{"compound": "surface step HCOOH* + F* → HCOO* + HF* on the (111) face of rhodium", "method": "harmonic transition-state theory on r2SCAN+rVV10//rev-vdW-DF2", "remark": "the same calculation in rev-vdW-DF2 missed its lab check on barriers; a lower minimum than the products' lies just after the saddle; the slab's lower magnetic state isn't used", "log10 of the reverse rate constant in s⁻¹ at 300 °C, per site at unit coverages": 8.9}
{"compound": "SiCl2I2(ads) → SiClI2(ads) + Cl(ads) on Si-terminated PtSi(011) (axes b < a < c)", "method": "harmonic transition-state theory on optB88-vdW//rev-vdW-DF2", "remark": "the same calculation in rev-vdW-DF2 missed its lab check on barriers; a bond is so stretched that an adsorbate may be little more than its pieces; further bonds break past the saddle", "log10 of the reverse rate constant in s⁻¹ at 300 °C, per site at unit coverages": -5.6}
{"compound": "loss of one I atom from adsorbed SiFI to the surface, forming SiF* and I*, on Si-terminated WSi2(112) in the tetragonal phase", "method": "harmonic transition-state theory on optB88-vdW//rev-vdW-DF2", "remark": "the same calculation in rev-vdW-DF2 missed its lab check on barriers; the surface itself rearranges; the saddle is mainly another motion than the bond's breaking", "log10 of the reverse rate constant in s⁻¹ at 300 °C, per site at unit coverages": 10.4}
{"compound": "dissociation of adsorbed MoO(CH3)Cl2 into adsorbed Mo(CH3)Cl2 and O on Mo(110)", "method": "harmonic transition-state theory on rev-vdW-DF2", "remark": "this method missed its lab check on barriers; an earlier saddle may be higher; further bonds break past the saddle", "log10 of the reverse rate constant in s⁻¹ at 300 °C, per site at unit coverages": 8.8}
{"compound": "MoO2(NH)Cl* → MoO2(HCl)N* on the Mo/N-terminated β-Mo2N(001) surface", "method": "harmonic transition-state theory on RPBE//rev-vdW-DF2", "common logarithm of the rate constant of the back reaction in s⁻¹ at 300 °C": 11.5}
{"compound": "C2H2* → 2 CH* on B-precovered Ir(111) (23.3 B/nm²)", "system": "1.03 nm² cell", "method": "harmonic transition-state theory on optB88-vdW//rev-vdW-DF2", "remark": "the same calculation in rev-vdW-DF2 missed its lab check on clean surfaces' barriers; the surface itself rearranges; the layer rearranges into a lower form than its reference; the saddle has no imaginary mode on a rigid slab; the layer rearranges into a higher form than its reference, and a lower one may exist; the search may have missed a lower arrangement of the layer", "log10 of the reverse rate constant in s⁻¹ at 300 °C, per site at unit coverages": -10.3}
{"compound": "decomposition of surface-bound CNH2 to NH2* and a carbon adatom on Si-terminated C54 TiSi2 (111)", "method": "harmonic transition-state theory on r2SCAN+rVV10//rev-vdW-DF2", "remark": "the same calculation in rev-vdW-DF2 missed its lab check on barriers; the surface itself rearranges", "log10 of the reverse rate constant in s⁻¹ at 300 °C, per site at unit coverages": -1.6}
{"compound": "the reaction Ru(PF3)4* → Ru(PF3)3* + PF3* on Al-terminated RuAl(100)", "method": "harmonic transition-state theory on r2SCAN+rVV10//rev-vdW-DF2", "remark": "the same calculation in rev-vdW-DF2 missed its lab check on barriers; an adsorbate has partly split", "log10 of the reverse rate constant in s⁻¹ at 300 °C, per site at unit coverages": -15.2}
{"compound": "B2* → 2 B* on Co/Si-terminated CoSi(100)", "method": "harmonic transition-state theory on RPBE//rev-vdW-DF2", "remark": "the saddle has no imaginary mode on a rigid slab; a lower path, on which other bonds change too, may exist; the barrier may be far too high, as the path may not begin at the reactant's lowest pose", "log10 of the reverse rate constant in s⁻¹ at 300 °C, per site at unit coverages": 12.1}
{"compound": "the reaction CH3CH(CH2)NC(CH2)NC(CH3)CH3* → CH3CH(CH2)NC(CH2)N* + CH3CCH3* on Ni/Si-terminated NiSi(111)", "method": "harmonic transition-state theory on rev-vdW-DF2", "remark": "this method missed its lab check on barriers", "log10 of the reverse rate constant in s⁻¹ at 300 °C, per site at unit coverages": 3.7}
{"compound": "conversion of adsorbed AlH3Cl and adsorbed TaCl4 into adsorbed TaHCl4 and adsorbed AlH2Cl on Al-terminated Al3Ta(110)", "method": "harmonic transition-state theory on RPBE//rev-vdW-DF2", "remark": "a lower path, on which other bonds change too, may exist", "log10 of the reverse rate constant in s⁻¹ at 300 °C, per site at unit coverages": 4.4}
{"compound": "surface reaction Ta(CH3)2Cl_ads → Ta(CH3)Cl_ads + CH3_ads on TaSi2(10-12), Si termination", "method": "harmonic transition-state theory on optB88-vdW//rev-vdW-DF2", "remark": "the same calculation in rev-vdW-DF2 missed its lab check on barriers", "log10 of the reverse rate constant in s⁻¹ at 300 °C, per site at unit coverages": 3.1}
{"compound": "the reaction AlH2Cl* → AlHCl* + H* on Al/Rh-terminated RhAl(110)", "method": "harmonic transition-state theory on r2SCAN+rVV10//rev-vdW-DF2", "remark": "the same calculation in rev-vdW-DF2 missed its lab check on barriers; a bond is so stretched that an adsorbate may be little more than its pieces; an earlier saddle may be higher", "log10 of the reverse rate constant in s⁻¹ at 300 °C, per site at unit coverages": 11.9}
{"compound": "the reaction SiH3N(C(CH3)(NCH3))(CH3)* → Me-amd* + SiH3* on Sc/Si-terminated ScSi(010) (axes c < a < b)", "system": "Me-amd: N,N'-dimethylacetamidinate", "method": "harmonic transition-state theory on r2SCAN+rVV10//rev-vdW-DF2", "remark": "the same calculation in rev-vdW-DF2 missed its lab check on barriers; the program warned about an electronic state; it probably has a faster way to split", "log10 of the reverse rate constant in s⁻¹ at 300 °C, per site at unit coverages": 1.8}
{"compound": "the reaction star-C4* → CCC* + C* on Al/Sc-terminated Al3Sc(111)", "system": "star-C4: three bare carbon atoms around a fourth", "method": "harmonic transition-state theory on RPBE//rev-vdW-DF2", "remark": "an adsorbed atom has sunk below the surface", "log10 of the reverse rate constant in s⁻¹ at 300 °C, per site at unit coverages": -6.5}
{"compound": "the reaction AlHCl2* → AlCl2* + H* on Al/Co-terminated CoAl(110)", "method": "harmonic transition-state theory on rev-vdW-DF2", "remark": "this method missed its lab check on barriers", "log10 of the reverse rate constant in s⁻¹ at 300 °C, per site at unit coverages": 11.8, "log10 of the reactive sticking probability at 300 °C": 0.0}
{"compound": "surface reaction cyclo[CH(SiH3)CHCHCHCH]* → cyclo[CH(SiH2)CHCHCHCH]* + H* over the Si-terminated (111) plane of CoSi2", "method": "harmonic transition-state theory on RPBE//rev-vdW-DF2", "remark": "DFT didn't follow the whole path", "log10 of the reverse rate constant in s⁻¹ at 300 °C, per site at unit coverages": 1.1, "log10 of the reactive sticking probability at 300 °C": -15.5}
{"compound": "reaction Al(dmap)Cl2* → AlCl2* + dmap* on Al/Ni-terminated NiAl(110)", "system": "dmap: 1-dimethylamino-2-propoxide", "method": "harmonic transition-state theory on optB88-vdW//rev-vdW-DF2", "remark": "the same calculation in rev-vdW-DF2 missed its lab check on barriers; DFT didn't follow the whole path", "log10 of the reverse rate constant in s⁻¹ at 300 °C, per site at unit coverages": 9.0, "log10 of the reactive sticking probability at 300 °C": -0.2}
{"compound": "elementary step CH2NH2* → CHNH2* + H* on Si-terminated MoSi2(10-11) (hexagonal phase)", "method": "harmonic transition-state theory on optB88-vdW//rev-vdW-DF2", "remark": "the same calculation in rev-vdW-DF2 missed its lab check on barriers", "log10 of the reverse rate constant in s⁻¹ at 300 °C, per site at unit coverages": 6.9}
{"compound": "TiCl4(ads) → TiCl3(ads) + Cl(ads) on Al-terminated γ-TiAl(110)", "method": "harmonic transition-state theory on r2SCAN+rVV10//rev-vdW-DF2", "remark": "the same calculation in rev-vdW-DF2 missed its lab check on barriers; the energy of spin polarization is rev-vdW-DF2's; the slab's lower magnetic state isn't used", "log10 of the reverse rate constant in s⁻¹ at 300 °C, per site at unit coverages": 11.5}
{"compound": "reaction Cu(CH3CH(CH2)CH3)* + H* → Cu* + CH3CH(CH3)CH3* on Al-terminated θ-CuAl2(001)", "method": "harmonic transition-state theory on optB88-vdW//rev-vdW-DF2", "remark": "the same calculation in rev-vdW-DF2 missed its lab check on barriers; the surface itself rearranges", "log10 of the reverse rate constant in s⁻¹ at 300 °C, per site at unit coverages": 2.6}
{"compound": "Ru(acac)3* → Ru(acac)2* + acac* on Ru(10-11)", "system": "acac: acetylacetonate", "method": "harmonic transition-state theory on RPBE//rev-vdW-DF2", "log10 of the reverse rate constant in s⁻¹ at 300 °C, per site at unit coverages": 6.9, "log10 of the reactive sticking probability at 300 °C": -5.8}
{"compound": "reaction of adsorbed HF with adsorbed O to form adsorbed OH and adsorbed F on cobalt (0001)", "method": "harmonic transition-state theory on RPBE//rev-vdW-DF2", "log10 of the reverse rate constant in s⁻¹ at 300 °C, per site at unit coverages": 10.2}
{"compound": "the reaction SiCl2N(C(CH3)(NCH3))(CH3)* → Me-amd* + SiCl2* on Ru/Si-terminated CsCl-type RuSi(110)", "system": "Me-amd: N,N'-dimethylacetamidinate", "method": "harmonic transition-state theory on r2SCAN+rVV10//rev-vdW-DF2", "remark": "the same calculation in rev-vdW-DF2 missed its lab check on barriers; a lower minimum than the products' lies just after the saddle", "log10 of the reverse rate constant in s⁻¹ at 300 °C, per site at unit coverages": 8.7}
{"compound": "Cl loss from SiCl4* to give SiCl3* and Cl* on the Si-terminated (210) facet of TiSi (axis convention b < c < a)", "method": "harmonic transition-state theory on RPBE//rev-vdW-DF2", "log10 of the reverse rate constant in s⁻¹ at 300 °C, per site at unit coverages": -3.0, "log10 of the reactive sticking probability at 300 °C": -10.3}
{"compound": "Ta(CH3)2(NH)Cl2(a) + H(a) → Ta(CH3)(NH)Cl2(a) + CH4(a) on an ε-TaN(10-11) slab terminated by N atoms", "method": "harmonic transition-state theory on r2SCAN+rVV10//rev-vdW-DF2", "remark": "the same calculation in rev-vdW-DF2 missed its lab check on barriers; a lower path, on which other bonds change too, may exist; a reactant or product has no intact minimum", "log10 of the reverse rate constant in s⁻¹ at 300 °C, per site at unit coverages": -9.4}
{"compound": "decomposition of adsorbed SiI3OC(CH3)(CHC(CH3)(O)) to adsorbed SiI2OC(CH3)(CHC(CH3)(O)) and an adsorbed iodine atom on the silicon-terminated (011) surface of RhSi in the MnP structure (indexed with b < a < c)", "method": "harmonic transition-state theory on r2SCAN+rVV10//rev-vdW-DF2", "remark": "the same calculation in rev-vdW-DF2 missed its lab check on barriers", "log10 of the reverse rate constant in s⁻¹ at 300 °C, per site at unit coverages": -7.3, "log10 of the reactive sticking probability at 300 °C": 0.0}
{"compound": "Ni(cyclo[C(CHCH3)CHCHCHCH])* dissociation on Si-terminated NiSi2(111) (forming Ni* + cyclo[C(CHCH3)CHCHCHCH]*)", "method": "harmonic transition-state theory on rev-vdW-DF2", "remark": "this method missed its lab check on barriers", "log10 of the reverse rate constant in s⁻¹ at 300 °C, per site at unit coverages": 12.5}
{"compound": "step MoCl5* + H* → MoCl4* + HCl* on Mo5Si3(110) with Si termination", "method": "harmonic transition-state theory on r2SCAN+rVV10//rev-vdW-DF2", "remark": "the same calculation in rev-vdW-DF2 missed its lab check on barriers; a bond is so stretched that an adsorbate may be little more than its pieces; only an estimate, as no saddle converged; further bonds break past the saddle", "log10 of the reverse rate constant in s⁻¹ at 300 °C, per site at unit coverages": -0.7}
{"compound": "reaction Ti(Cp)* + H* → Ti* + CpH* on N/Ti-terminated TiN(100)", "method": "harmonic transition-state theory on optB88-vdW//rev-vdW-DF2", "remark": "the same calculation in rev-vdW-DF2 missed its lab check on barriers", "log10 of the reverse rate constant in s⁻¹ at 300 °C, per site at unit coverages": 12.0}
{"compound": "the reaction WOBr3* → WOBr2* + Br* on W(110)", "method": "harmonic transition-state theory on optB88-vdW//rev-vdW-DF2", "remark": "the same calculation in rev-vdW-DF2 missed its lab check on barriers; the barrier may be too low, as DFT didn't follow the whole path; the path may not begin at the reactant's pose; DFT didn't follow the whole path", "log10 of the reverse rate constant in s⁻¹ at 300 °C, per site at unit coverages": 8.4}